PBEsol gives BeGeCTe (I2₁2₁2₁) (+3% (010) biaxial strain, out-of-plane dimension fixed) a mean NN distance of 2.116 Å, a shortest bond length from Te to its first coordination sphere of 2.612 Å and a longest Te bond length in the first coordination shell of 2.651 Å.
PBEsol gives RbMnSb (P4/nmm) (on the lattice of CsMnSb) a mean NN distance of 3.012 Å and an average Rb-site bond length (18 nearest neighbors) of 4.135 Å.
PBEsol predicts that SnC (I-4m2) (at the lattice parameters of GeC) has a mean NN distance of 1.890 Å and a first-shell ⟨d⟩ at the Sn site of 1.979 Å.
r2SCAN gives Ba₃TaTi₂O₉ (P4/mmm) (+2.25% shear, axes [100] and [001]) a mean NN distance of 2.149 Å, a shortest bond length from Ba to its first coordination sphere of 2.739 Å and a longest Ba bond length in the first coordination shell of 2.998 Å.
PBE predicts that MnFePd₃Ni₃ (Amm2) (uniaxially strained by +1.5% along [010], zero transverse strain) has a mean NN distance of 2.597 Å, a shortest bond length from Mn to its first coordination sphere of 2.604 Å and a longest Mn bond length in the first coordination shell of 2.738 Å.
PBEsol gives perovskite RbMnF₃ (+2% (001) biaxial strain, out-of-plane dimension fixed) a mean NN distance of 2.300 Å, a shortest bond length from Rb to its first coordination sphere of 3.004 Å and a longest Rb bond length in the first coordination shell of 3.033 Å.
PBE gives AgBiS₂ (R-3m) (at the lattice parameters of AgBiSe₂) a mean NN distance of 2.929 Å and an average S-site bond length (6 nearest neighbors) of 2.934 Å.
PBE predicts that TmLa (P-6m2) (+1.12% shear, axes [1-100] and [11-20]) has a mean NN distance of 3.680 Å, a shortest bond length from La to its first coordination sphere of 3.680 Å and a longest La bond length in the first coordination shell of 3.751 Å.
PBE predicts that rutile GeO₂ (uniaxially strained by +1.5% along [110], zero transverse strain) has a mean NN distance of 1.904 Å, a shortest bond length from Ge to its first coordination sphere of 1.898 Å and a longest Ge bond length in the first coordination shell of 1.983 Å.
PBEsol gives a 2D form of CdI₂ a mean NN distance of 2.976 Å, a separation of the outermost nuclei along the surface normal of 3.412 Å, an a of 4.224 Å and an average Cd-site bond length (6 nearest neighbors) of 2.976 Å.
PBEsol predicts that TiTa₂ (Fd-3m) (at the lattice parameters of HfTa₂) has a mean NN distance of 2.896 Å and an average Ti-site bond length (16 nearest neighbors) of 3.247 Å.
r2SCAN gives NaHSO₄ (P2₁/c) (+3.6% shear, axes [100] and [010]) a mean NN distance of 1.447 Å, a shortest bond length from H to its first coordination sphere of 1.002 Å and a longest H bond length in the first coordination shell of 1.005 Å.
PBE gives Ga₂NAs (P3m1) (+4.5% shear, axes [11-20] and [1-100]) a mean NN distance of 2.133 Å, a shortest bond length from Ga to its first coordination sphere of 1.964 Å and a longest Ga bond length in the first coordination shell of 2.450 Å.
PBEsol gives ZnMn₃O₇ (R-3) (+2% (0001) biaxial strain, out-of-plane dimension fixed) a mean NN distance of 1.893 Å, a shortest bond length from O to its first coordination sphere of 1.863 Å and a longest O bond length in the first coordination shell of 1.989 Å.
PBE gives FePtSi₄ (R-3m) (at the lattice parameters of FeNiSi₄) a mean NN distance of 2.248 Å and an average Pt-site bond length (8 nearest neighbors) of 2.419 Å.
PBEsol predicts that Ga₆AlAs₇ (R3m) (uniaxially strained by +3% along [1-100], zero transverse strain) has a mean NN distance of 2.466 Å, a shortest bond length from Al to its first coordination sphere of 2.472 Å and a longest Al bond length in the first coordination shell of 2.495 Å.
PBEsol predicts that Co₁₁Pd₃ (P3m1) (+2.4% (0001) biaxial strain, out-of-plane dimension fixed) has a mean NN distance of 2.469 Å, a shortest bond length from Co to its first coordination sphere of 2.410 Å and a longest Co bond length in the first coordination shell of 2.659 Å.
LDA gives Ba₂TiO₄ (I4/mmm) (at the lattice parameters of Eu₂TiO₄) a mean NN distance of 2.030 Å and an average Ba-site bond length (9 nearest neighbors) of 2.624 Å.
PBEsol gives Ba₅Bi₃ (P6₃/mcm) (uniaxially strained by +2% along [1-100], zero transverse strain) a mean NN distance of 3.556 Å, a shortest bond length from Bi to its first coordination sphere of 3.498 Å and a longest Bi bond length in the first coordination shell of 4.523 Å.
PBE gives ordered Ti₀.₅Zr₀.₅O₂ (Pc) (at the lattice parameters of HfZrO₄) a mean NN distance of 1.960 Å and an average Ti-site bond length (7 nearest neighbors) of 2.166 Å.
PBE+D3(BJ) gives 3R-MoS2 (R3m) (+2% uniaxial strain along [0001], other dimensions held) a mean NN distance of 2.400 Å, a shortest bond length from S to its first coordination sphere of 2.400 Å and a longest S bond length in the first coordination shell of 2.401 Å.
LDA gives SrNbO3 (Pm-3m) (on the lattice of SrTiO3) a mean NN distance of 2.091 Å and an average Nb-site bond length (6 nearest neighbors) of 1.931 Å.
r2SCAN gives Fe₄Co₅Ni (P4/mmm) (uniaxially strained by +3% along [100], zero transverse strain) a mean NN distance of 2.456 Å, a shortest bond length from Co to its first coordination sphere of 2.439 Å and a longest Co bond length in the first coordination shell of 2.913 Å.
PBE+D3(BJ) gives SnSClI (Cm) (at the lattice parameters of SnSeClI) a mean NN distance of 2.598 Å and a first-shell ⟨d⟩ at the S site of 2.591 Å.